* trigonal silica (SiO2) (P3_221, no. 154), under an applied pressure of 9 GPa: CHGNet 0.3.0 (machine-learned potential) enthalpy difference with respect to the P3121 structure 0.000 meV/atom